Simulation summary

low-cristobalite SiO2(101) carrying 4.9 surface-bound OCH3 species per nm², RuO4 adsorbed, 1.63 nm² cell, gas at 10 Pa by transition-state theory on r2SCAN+rVV10 (remark: not checked against measurements) -> log10 of the equilibrium site occupancy (fraction of sites) by the intact molecule at 250 °C, neglecting reactions -7.3
bare Cu(111), (benzene)(1,3-cyclohexadiene)ruthenium adsorbed on a full inhibitor layer of butanethiol (bound by BuSH → C4H9S* + ½ H2; 6.1 per nm²), 1.48 nm² cell, gas at 10 Pa by transition-state theory on r2SCAN+rVV10 (remark: not checked against measurements; with estimated vibrations) -> log10 of the equilibrium site occupancy (fraction of sites) by the intact molecule at 250 °C, neglecting reactions -11.2
β-Si3N4(0001) with 6.0 OH and 6.0 NH per nm², carrying the product of O-H* + Ru(dmpd)2 → O-Ru(dmpd)* + Hdmpd, H2 adsorbed, 1.50 nm² cell, gas at 10 Pa by transition-state theory on r2SCAN+rVV10 (remark: not checked against measurements; the precursor's own reaction is doubtful; the slab has a lower form) -> log10 of the equilibrium site occupancy (fraction of sites) by the intact molecule at 250 °C, neglecting reactions -8.5
bare Mo(110), Mo(CO)6 adsorbed on a full inhibitor layer of 3-hexyne (bound by hexyne → C6H9* + ½ H2; 3.3 per nm²), 1.54 nm² cell, gas at 10 Pa by transition-state theory on optB88-vdW//r2SCAN+rVV10 (remark: not checked against measurements; with estimated vibrations) -> log10 of the equilibrium site occupancy (fraction of sites) by the intact molecule at 250 °C, neglecting reactions -7.7
bare Ru(10-10) surface, tetrakis(dimethylamido)hafnium adsorbed on a full inhibitor layer of aniline (bound by aniline → C6H6N* + ½ H2; 3.3 per nm²), less one molecule per cell,, 0.92 nm² cell, gas at 10 Pa by transition-state theory on rev-vdW-DF2//r2SCAN+rVV10 (remark: not checked against measurements; crowded by its periodic images; its electronic state is in doubt; r2SCAN+rVV10's magnetism here may be an artefact; with estimated vibrations) -> log10 of the equilibrium site occupancy (fraction of sites) by the intact molecule at 250 °C, neglecting reactions -5.5
amorphous MoO3 surface bearing 4.1 OH groups per square nanometer, a model of the native oxide on Mo metal, H2O adsorbed on a full inhibitor layer of acetic acid (bound by AcOH + OH* → C2H3O2* + H2O; 4.1 per nm²), 1.46 nm² cell, gas at 10 Pa by transition-state theory on r2SCAN+rVV10 (remark: this method missed its lab check on layers' densities and losses; one patch of a glass that a learned potential made) -> log10 of the equilibrium site occupancy (fraction of sites) by the intact molecule at 250 °C, neglecting reactions -7.0
bare W(110), MoF6 adsorbed on a full inhibitor layer of butylphosphonic acid (bound by BuPO3H2 → PC4H10O3* + ½ H2; 5.4 per nm²), 1.48 nm² cell, gas at 10 Pa by transition-state theory on r2SCAN+rVV10 (remark: not checked against measurements; each molecule is taken to wait as the bound ion; the adsorbed precursor is ionized, so this holds only at about one per cell; with estimated vibrations) -> log10 of the equilibrium site occupancy (fraction of sites) by the intact molecule at 400 °C, neglecting reactions 0.0
amorphous WO3 with 4.1 OH per nm² (a model of tungsten's native oxide), H2O adsorbed on a full inhibitor layer of ethanol (bound by EtOH + OH* → C2H5O* + H2O; 3.4 per nm²), 1.46 nm² cell, gas at 10 Pa by transition-state theory on ωB97M-V//r2SCAN+rVV10 (remark: r2SCAN+rVV10 missed its lab check on layers' densities and losses; one patch of a glass that a learned potential made) -> log10 of the equilibrium site occupancy (fraction of sites) by the intact molecule at 250 °C, neglecting reactions -7.8
clean TiN(100), MoO2Cl2 adsorbed on a full inhibitor layer of 1,3-diisopropylimidazol-2-ylidene (bound by IiPr → C9H15N2* + ½ H2; 1.7 per nm²), less one molecule per cell,, 1.78 nm² cell, gas at 10 Pa by transition-state theory on rev-vdW-DF2//r2SCAN+rVV10 (remark: not checked against measurements; its electronic state is in doubt; with estimated vibrations) -> log10 of the equilibrium site occupancy (fraction of sites) by the intact molecule at 400 °C, neglecting reactions 0.0
chlorinated monoclinic HfO2(-111), with 2.3 terminal Cl and 6.9 bridging Cl per nm², MoO2Cl2 adsorbed, 1.31 nm² cell, gas at 10 Pa by transition-state theory on rev-vdW-DF2//r2SCAN+rVV10 (remark: not checked against measurements; includes the strain of a crowded layer) -> log10 of the equilibrium site occupancy (fraction of sites) by the intact molecule at 250 °C, neglecting reactions -9.8
Si0.5Ge0.5(100), with OH on each dimer's Si and H on its Ge, on alternate sides of the row, bis(ethylcyclopentadienyl)ruthenium adsorbed, 1.22 nm² cell, gas at 10 Pa by transition-state theory on ωB97M-V//r2SCAN+rVV10 (remark: not checked against measurements; one random arrangement of the alloy) -> log10 of the equilibrium site occupancy (fraction of sites) by the intact molecule at 250 °C, neglecting reactions -4.3
OH-terminated disordered RuO2 layer on Ru(0001) at 3.8 OH/nm², modelling native ruthenium oxide, tetrakis(dimethylamido)hafnium adsorbed on a full inhibitor layer of acetylacetone (enol) (bound by Hacac + OH* → C5H7O2* + H2O; 2.5 per nm²), 1.57 nm² cell, gas at 10 Pa by transition-state theory on rev-vdW-DF2//r2SCAN+rVV10 (remark: not checked against measurements; its electronic state is in doubt; one patch of a glass that a learned potential made; with estimated vibrations) -> log10 of the equilibrium site occupancy (fraction of sites) by the intact molecule at 250 °C, neglecting reactions -8.2